Computed values

According to PBEsol, trigonal Ag1 As2 Cd1 La1 (P3m1, trigonal) has an elastic tensor component C13 of 46.99 GPa, an elastic tensor component C33 of 114.4 GPa, an elastic tensor component C44 of 16.06 GPa, a νH of 0.331, a polycrystalline longitudinal elastic wave velocity vl of 3.927 km/s and a vt (polycrystal) of 1.976 km/s.
According to MS-B86bl, InZr3 (I4/mmm) has an electronic density of states near the Fermi level (within about 0.2 eV) of 0.915 states/eV per atom and a ⟨vF⟩ of 3.133 10⁵ m/s.
At the GW (G0W0@r²SCAN) level, monoclinic Cd2 Mg1 Se1 Te2 (Cm, monoclinic) shows a calculated smallest direct gap of 2.202 eV.
According to r2SCAN, monoclinic Al1 B3 P4 (Cm, monoclinic) (+0.8% biaxial strain in the (010) plane) has a volume of 13.9 Å^3/atom.
According to PBEsol, hexagonal Hf1 Pt4 Si2 Y1 (P-6m2, hexagonal) has a calculated bandgap of 0.00 eV.
According to mBEEF, tetragonal Ir2 Pt1 Ti3 (P4/mmm, tetragonal) (+2.4% biaxial strain in the (001) plane) has an electronic density of states near the Fermi level (within about 0.2 eV) of 1.000 states/eV per atom, an E(ε) − E(0) of 16.87 meV atom⁻¹ and an avg. in-plane stress (+ = tension) of 6.546 GPa.
According to PBEsol, Cd4MgTe5 (R-3m) has an enthalpy of formation of -0.36 eV per atom.
At the PBEsol level, monoclinic C1 Ca1 O3 (C2/m, monoclinic) shows a calculated bandgap of 4.38 eV.
According to AM05, orthorhombic Ge2 Si2 Ta1 V1 (Amm2, orthorhombic) has a calculated bandgap of 0.00 eV.
At the r2SCAN level, K2Au2Se3S (Amm2) shows a mean electronic dielectric constant ε∞ of 6.849 and a static refractive index n(0) averaged over directions of 2.617.
According to PBEsol, MgCd2Zn2O5 (R3m) (+1% biaxial strain in the (10-10) plane) has a lowest Γ-point phonon frequency excluding acoustic modes (imaginary reported as negative) of 33.60 1/cm.
According to DSH, orthorhombic Al3 As3 Ga2 Sb2 (Imm2, orthorhombic) (+3% biaxial strain in the (001) plane, other dimensions held) has a calculated bandgap of 1.29 eV.
According to LAK, orthorhombic Cd1 Hg3 S2 Te2 (Amm2, orthorhombic) has a calculated bandgap of 0.00 eV.
According to HSE06+D3(BJ), C6H4ClNO2 (P1) (at 3 GPa) has a lowest Γ-point phonon frequency excluding acoustic modes (imaginary reported as negative) of 79.57 1/cm.
At the PBEsol+U level, monoclinic Co2 Gd2 Ge3 Si3 (C2, monoclinic) shows a magnetization M of 1.40 μB/atom.
According to SOGGA, tetragonal H5 Ir1 Sr2 (I4mm, tetragonal) (remark: doubtful) has an ε(0) of 14.1.
According to mTASK, trigonal Au3 Ga3 S3 Se1 Te2 (P31m, trigonal) has a calculated bandgap of 0.00 eV.
According to LDA+U, tetragonal Li3 P1 Se4 (I-42m, tetragonal) has a calculated bandgap of 1.78 eV.
According to LDA, cubic Ge1 Hf1 Ir1 Li1 (F-43m, cubic) has an enthalpy of formation of -0.81 eV per atom.
According to r2SCAN, hexagonal Sn1 Ta1 (P6/mmm, hexagonal) has a basal-plane resistivity due to electron-phonon scattering at 300 K of 25.61 μΩ-cm, a ρph(300 K) along c of 87.21 μΩ-cm, an EPC constant λ of 0.322 and a mean free path of electrons at 300 K of 6.682 nm.
At the TM level, hexagonal Au1 Zn5 (P-62m, hexagonal) (at 2.5 GPa) shows a volume of 13.8 Å^3/atom.
At the r2SCAN level, orthorhombic Be2 Hg1 S1 Se2 (Cmc2_1, orthorhombic) shows an ε(0) of 11.2.
According to GLLB-SC, orthorhombic Ba3 Ca1 S4 (Cmmm, orthorhombic) (remark: doubtful) has an electron effective mass of 0.47 m_e.
At the rev-vdW-DF2 level, monoclinic Ba1 Si16 Sr7 (Pm, monoclinic) (remark: doubtful: it includes the strain energy of another functional's geometry) shows an energy of mixing ΔE_mix (reference states: BaSi2 and SrSi2, both in space group Pnma) of 12.57 meV atom⁻¹.
According to PBEsol, Pb3Ge2Se2Te3 (R3m) has an enthalpy of formation of -0.31 eV per atom.
According to HSE06, tetragonal Ba1 Cu1 Sr1 (I4mm, tetragonal) has a θD from elastic constants of 146.2 K.
At the r2SCAN level, Mo2Si2C (P63/mmc) shows a resistivity ρ at 300 K of 43.4 μΩ-cm.
According to r²SCAN+D3(BJ)-ATM, tetragonal S1 Se3 Ta4 Ti4 (I4mm, tetragonal) has a calculated bandgap of 0.00 eV.
At the HSE06 level, tetragonal Hf1 N2 Ni1 (I4_1/amd, tetragonal) (remark: not the ground state; doubtful) shows a calculated bandgap of 0.00 eV.
According to r2SCAN, triclinic Ge1 In2 K2 O12 Si3 (P1, triclinic) has an enthalpy of formation of -2.45 eV per atom.
According to HSE06, fcc Ag (+2% uniaxial strain along [110], other dimensions held) has an electronic density of states near the Fermi level (within about 0.2 eV) of 0.237 states/eV per atom and a ⟨vF⟩ of 16.11 10⁵ m/s.
At the MS0 level, SnPb3F4Br4 (Cm) (+0.8% uniaxial strain along [010]) shows a calculated bandgap of 2.70 eV.